{"formula": "SrMoS4 (strontium molybdenum sulfide)", "sg": "No. 141", "case": "+3% (001) biaxial strain", "xc": "GLLB-SC", "hole eff. mass (directional harmonic avg.) [mₑ]": 2.309}